Computed values

MnP-type WP in Pnma, Pb substituting for W, 1 in 16 | AM05 | average DOS within approximately ±0.4 eV of the Fermi level: 0.523 states/eV per atom
rhombohedral LaCrAs2 (11-20) in R-3m, 4.0 Å film | PBEsol+DMFT | calculated electronic band gap: 0.0 eV